Simulation summary

Sr<sub>2</sub>Au<sub>2</sub>Ge<sub>3</sub> (P2<sub>1</sub>/m), neutral germanium vacancy (VGe) (3-fold site), 28-atom cell
functional: DFT (r2SCAN)
density of electronic states g(E) within roughly 0.4 eV on either side of the Fermi level: 0.352 states/eV per atom

B3 LiCl, (110) slab, 15.4 Å film
functional: WC
remark: doubtful: it includes the strain energy of another functional's geometry
surface formation energy: 0.22 J m-2

Zr<sub>3</sub>GeO<sub>8</sub> (I-42m), gallium-for-zirconium substitution (GaZr) (4-fold site), 1 in 12
functional: hybrid DFT (HSE06)
calculated widest DOS gap near the Fermi level E<sub>F</sub>: 5.524 eV
calculated energy gap between occupied and unoccupied states: 0.000 eV
net spin magnetic moment per cell: 1 μB
max. atomic spin moment m<sub>s</sub>: 0.113 μB

In3Al2As4Sb (Imm2), (010) surface, 6.4 Å film
functional: r²SCAN+D3(BJ)
VBM depth below vacuum: 4.84 eV